Computed values

Calculations on CSi3 (space group P3m1) (-0.5% uniaxial strain along [0001]) with Tersoff (force field) yield a lowest optical phonon at the zone centre (negative if imaginary) of 200.6 cm⁻¹.
Calculations on w-BN with DFT (PBEsol) yield a lowest optical phonon at the zone centre (negative if imaginary) of 469.6 cm⁻¹ and a mean electronic relative permittivity of 4.577. Experimentally, BN (phase not stated) has an electronic permittivity of 4.5.
With MACE-MPA-0 (machine-learned potential), we obtain for 1H-CaAlSi (space group P-6m2) (+0.5% biaxial strain in the (0001) plane) a lowest optical phonon at the zone centre (negative if imaginary) of 86.52 cm⁻¹.
Calculations on orthorhombic PtCu2Al3 (space group #42) with PET-OMat-S (machine-learned potential) yield a lowest optical phonon at the zone centre (negative if imaginary) of 53.04 cm⁻¹.
Calculations on MnPtSb (space group F-43m) with DFT (r2SCAN) yield a lowest optical phonon at the zone centre (negative if imaginary) of 159.4 cm⁻¹.
Calculations on rock-salt ZrN (+1.5% (001) biaxial strain) with PET-MAD-S 1.6 (machine-learned potential) yield a lowest optical phonon at the zone centre (negative if imaginary) of 436.1 cm⁻¹.
Calculations on alpha-Zr (uniaxial strain ∥ [11-20]: +2%) with EAM (force field) yield a lowest optical phonon at the zone centre (negative if imaginary) of 86.35 cm⁻¹.
Calculations on trigonal CdZnTe2 (space group #156) with DFT (PBEsol) yield a lowest optical phonon at the zone centre (negative if imaginary) of 30.79 cm⁻¹.